First-principles data

Crystal	Space group	Case	Theory	Remark	Result
clean monoclinic HfO₂(1̄11) surface	-	F atom (bonded to 2 Hf of the surface; F-surface Hf 2.11 to 2.14 Å) of the adsorbed product of the step WF5* → WF4* + F* (earlier: WF6 dissociates at its bond to F), θ = 0.76 nm⁻²	r²SCAN+rVV10	the product may have lower forms	z − z(top heavy atom of the adsorbate-free surface) 0.0 Å
glassy In₂O₃	-	O atom (bonded to 4 In at 2.10 to 2.35 Å), sample 7, generated by quenching, no defect introduced	HSE06 on r²SCAN geometries	such values missed their lab check; a learned potential made the glass	C_Q (e²qQ/h) of ¹⁷O 2.39 MHz
alpha-phase Al₂O₃ with a clean exposed (11̄02) plane	-	ordered monolayer of the sulfonic acid C10H5F17O3S (R-SO3H → RSO3* + H*, R = 1H,1H,2H,2H-perfluorodecyl, H* on a surface anion)	BEEF-vdW on rev-vdW-DF2 geometries	not checked against measurements; a small difference, which magnifies errors	differential reaction energy per molecule from 2.05 to 2.74 molecules/nm² (negative = favorable) -4.0 eV; differential reaction energy per molecule from 2.74 to 3.08 molecules/nm² (negative = favorable) -4.1 eV
2H-WSe₂ (P63/mmc) containing 2.0×10²¹ cm⁻³ substitutional Cl_Se defects (6.25% of Se sites)	-	bulk layered material, ordered neutral dopants, lattice constants fixed at pristine r2SCAN+rVV10 values, SOC neglected	r²SCAN on r²SCAN+rVV10 geometries	the same calculation in HSE06 missed its lab check; the mass is rough, as the band is strongly mixed; the sampled k-points may miss some valleys	optical (conductivity) effective mass of electrons 0.726 m_e; unscreened plasma frequency 1.96 eV
CoSi2	Fm-3m	cleavage through a sheet of P on Si sites in the (111) plane, fluorite-type structure, 2.05 P per nm² or 1 per 4 primitive cells of the plane, neutral cell, cut between atomic planes 1.53 Å apart, with Si outermost on both sides	RPBE on rescaled r²SCAN geometries	not checked against measurements	change in unrelaxed cleavage energy per P atom with respect to the pristine crystal -0.91 eV; σ_max of the rigid traction–separation curve (estimated at the r²SCAN peak position) 23.8 GPa; relative shift of the maximum traction from the pure-crystal value, estimated at the opening of maximum traction in r2SCAN -5.3 %
Ge(111) with a monolayer of H (one on each outermost Ge atom)	-	etch step (*Ge)SiF3 + HF(g) + H2O(g) → *GeH + H2O(g) + SiF4(g) (HF breaking the last Si-Ge back bond, with H2O as the proton's relay), simulation cell of 1.25 nm²	r²SCAN+rVV10	its k-points omit Γ, so the gap may be too wide	highest occupied orbital energy of the initial slab on the absolute vacuum scale -5.08 eV; lowest unoccupied level of the slab relative to the vacuum level before reaction -3.59 eV
ZrCp(NMe2)3 adsorbed on hydroxylated β-Ga2O3(010), with 5.8 terminal OH and 5.8 bridging OH per nm²	-	molecular adsorption, coverage 0.73 nm⁻²	rev-vdW-DF2//r²SCAN+rVV10	not checked against measurements	adsorbate binding energy E_b (more negative = stronger binding) -1.09 eV
clean (111) surface of iridium	-	band of the Al-Cl stretch of Cl bonded to Al (one mode per cell) at the reacting site after the step AlCl3 → AlCl2* + Cl*, in-plane cell area of 1.0 nm²	rev-vdW-DF2	the product may have lower forms	mean bond distance of the stretching bonds 2.105 Å
amorphous In-Ga mixed oxide with a molar In-to-Ga ratio of 1:5	-	O atom (neighbours Ga at 1.89 Å (which has 4 O), Ga at 1.90 Å (4 O), Ga at 2.02 Å (4 O); 1.98 Å from the defect) at an O vacancy (charge 0; the missing O was bonded to 3 Ga; nearest metals Ga at 1.5 Å, Ga at 1.7 Å, Ga at 1.9 Å, Ga at 3.6 Å and Ga at 3.6 Å), broadening = 1 eV, energy calibrated to expt. ZnO peak	LAK with a full core hole on r²SCAN geometries	not checked against measurements; a learned potential made the glass	O K-edge XANES peak height (absolute cross section, peak 1 of 5) 0.72 Mb; maximum cross-section σ_max of O K-edge absorption peak 2 of 5 0.71 Mb; O K-edge XAS peak height (absolute cross section, 3rd of 5 peaks) 0.73 Mb; σ_peak (O K-edge, peak 4 of 5) 0.70 Mb; σ_peak (O K-edge, peak 5 of 5) 0.73 Mb
W substituting for Al at the coincidence interface of NiAl(110) with N-terminated wurtzite AlN(000-1)	-	substituting on the most compressed Al site, one solute atom per 0.93 nm², matched at 8:11 surface cells, rotated by 12.4°, AlN strained by 3.7% and -2.7%	r2SCAN meta-GGA	not checked against measurements; an idealized interface, with no sites tried inside the AlN	segregation energy from substitutional solution in the NiAl bulk (negative when the solute is bound) -0.09 eV
In3AlAs4	P-43m	Re on Al's site, an ordered alloy	r²SCAN+rVV10 with HSE06 band edges	spin-orbit coupling matters here, and is left out; less sure for a partly filled d or f shell; a charge may not be stable	E(2+/+) - E_VBM 0.29 eV; E_CBM - E(2+/+) 0.75 eV
a single Ni adatom on monolayer 1T-ZrS2	-	-	transition-state theory on rev-vdW-DF2 with r²SCAN+rVV10's prefactor	the same calculation in r2SCAN+rVV10 missed its lab check on barriers	per-path rate constant for hopping in the lowest-barrier direction at 25 °C 3e-05 s⁻¹; per-path rate constant for hopping in the lowest-barrier direction at 100 °C 0.085 s⁻¹; per-path rate constant for hopping in the lowest-barrier direction at 250 °C 730 s⁻¹; per-path rate constant for hopping in the lowest-barrier direction at 400 °C 110000 s⁻¹
amorphous In-Zn mixed oxide with a molar In-to-Zn ratio of 1:3	-	O atom (bonded to 1 In and 4 Zn; to 4 Zn without the defect; 2.58 Å from the defect) at interstitial H (charge -1; as H on metal; nearest metals Zn at 1.5 Å, Zn at 1.8 Å, Zn at 2.1 Å, Zn at 2.7 Å and Zn at 3.1 Å)	r2SCAN meta-GGA	not checked against measurements; a learned potential made the glass; usually not the lowest form at this charge; without the cell's charged background, about 0.2 eV higher per unit of positive charge; with the core hole its sign may differ	initial-state O 1s core-level shift (CLS) from the mean O binding energy in the defect-free film -0.37 eV; change in the atom's initial-state O 1s binding energy on introducing the defect -0.28 eV
Si (elemental silicon)	Fd3̄m	S on Si's site at the 90° Shockley partial, Burgers vector 1/6⟨112⟩, line along ⟨110⟩, glide plane (111), core structure: glide set, with the single-period reconstruction, one defect per 15.4 Å of line	HSE06 on r²SCAN geometries	the same calculation in r2SCAN missed its lab check; the clean core has a lower form, which was corrected for	defect–dislocation interaction energy at E_F = E_g/2 above the VBM, attraction counted as positive, charge 0 at the core and +1 in bulk 1.46 eV; binding energy to the dislocation in charge state +1 (positive = attractive) 1.30 eV; binding energy to the dislocation in charge state 0 (positive = attractive) 1.81 eV
reaction Mo(PhMe)2* → Mo(cyclo[C(CH2)CHCHCHCHCH])(PhMe)* + H* on Mo(110) precovered with 9.1 O per nm²	-	in-plane cell area 1.75 nm²	harmonic transition-state theory on r²SCAN+rVV10//rev-vdW-DF2	the same calculation in rev-vdW-DF2 missed its lab check on clean surfaces' barriers; the barrier may be too high, as the path starts above the reactants' lowest state; the layer rearranges into a higher form than its reference, and a lower one may exist; any barrier to entering the layer is left out	base-10 logarithm of the reaction probability per incident gas molecule at 300 °C, if not blocked by the layer 0.0
reaction NH* → H* + N* on Sc/Si-terminated ScSi(010) (axes c < a < b)	-	-	rev-vdW-DF2	not checked against measurements	ΔE_rxn (species adsorbed separately) -0.03 eV
clean InAs(110) surface	-	reaction SbH3(g) → SbH2* + H* (dissociative adsorption; SbH2 goes to the In atom and H to the As atom) at two bonded surface atoms (bare In and bare As), A = 1.57 nm² per surface cell	transition-state theory on r²SCAN+rVV10	this method missed its lab check on barriers	log10 of the reaction rate per free site in s⁻¹ from the gas at 1 Torr and 400 °C -0.6; log10 of the reaction rate per free site in s⁻¹ from the gas at 1 Torr and 550 °C 0.1; log10 of the reaction rate per free site in s⁻¹ from the gas at 1 Torr and 700 °C 0.6; log10 k (s⁻¹) for barrier crossing from the adsorbed state, 400 °C 5.5; log10 k (s⁻¹) for barrier crossing from the adsorbed state, 550 °C 6.8; log10 k (s⁻¹) for barrier crossing from the adsorbed state, 700 °C 7.8
ZrAl	Cmcm	interstitial N next to a vacancy of Zr	RPBE	not checked against measurements; only metastable, as the same atoms are lower as a pair	ΔE_f relative to the most stable N site (Zr-rich limit set by E_f = 0 for a native defect) 3.51 eV; ΔE_f relative to the most stable N site (Al-rich limit set by E_f = 0 for a native defect) 2.33 eV; E_f − E_f,min for N sites at mid-range chemical potentials 2.92 eV
α-quartz silicon(IV) oxide	-	complex formed by sulfur incorporated on the oxygen sublattice and hafnium incorporated on the silicon sublattice, q = 0	r2SCAN meta-GGA	-	Bader atomic charge at a single Si site (distance to defect centre: 3.5 Å) 3.22 e; Bader atomic charge at a single O site (distance to defect centre: 3.5 Å) -1.61 e; O Bader charge averaged over 2 atoms located 3.8 Å from the center of the defect -1.62 e; Bader atomic charge at a single Si site (distance to defect centre: 3.8 Å) 3.23 e; Bader atomic charge at a single Si site (distance to defect centre: 3.9 Å) 3.22 e; O Bader charge averaged over 2 atoms located 3.9 Å from the center of the defect -1.62 e
pyridine on the bare TaC(100) surface	-	molecular adsorption, coverage 0.78 nm⁻²	r²SCAN+rVV10	-	surface preparation energy (distortion to the adsorption geometry) 0.16 eV; deformation energy of the adsorbate 0.02 eV; interaction energy of the deformed adsorbate and surface -1.59 eV; nonlocal dispersion contribution to the adsorption energy -0.36 eV
amorphous Ga-Zn mixed oxide with a molar Ga-to-Zn ratio of 1:5	-	O atom (neighbours Zn at 1.95 Å (which has 4 O), Zn at 1.96 Å (3 O), Zn at 2.00 Å (3 O), Zn at 2.02 Å (4 O); 2.86 Å from the defect) at an O vacancy holding one H (charge 0; as H on metal; the missing O was bonded to 5 Zn; nearest metals Zn at 2.0 Å, Zn at 2.2 Å, Zn at 2.2 Å, Zn at 2.4 Å and Zn at 2.5 Å)	r2SCAN meta-GGA	a learned potential made the glass; it may ionize in a larger cell; this form is never the stable one in HSE06	local s spin magnetization inside the PAW sphere 0.009 electrons; α minus β p-electron population in the atom's PAW sphere 0.027 electrons
gas-phase ion-pair formation e⁻ + GeMe3(NMe2) → GeMe3⁻ + NMe2⁺ (rearranged) + e⁻	-	-	ωB97M-V//ωB97X-D3(BJ)	not checked against measurements	thermochemical threshold at 0 K 7.77 eV
antipolar orthorhombic (Pbca) ZrO2 with Y on 12.5% of the cation sites and compensating vacancies on 3.12% of the O sites	-	clamped to the polar phase's (111) plane at 0% biaxial strain, in its own lowest orientation, one quasi-random Zr28Y4O62 cell	r²SCAN+rVV10	not checked against measurements; a more distorted form of the stress-free polar phase is lower	relative energy (polar Pca2_1 film = 0) -20.0 meV per formula unit
hydroxylated wurtzite ZnO(10-10), with 3.0 terminal OH, 3.0 bridging OH and 3.0 H2O per nm²	-	reaction O-H* + Ti(OiPr)4 → O-Ti(OiPr)3* + iPrOH (first ligand exchange), 1.34 nm² cell	RPBE//r²SCAN+rVV10	r2SCAN+rVV10 missed its lab check on barriers; crowded by its periodic images	activation barrier from the adsorbed state 0.26 eV; apparent barrier referenced to separated reactants 1.59 eV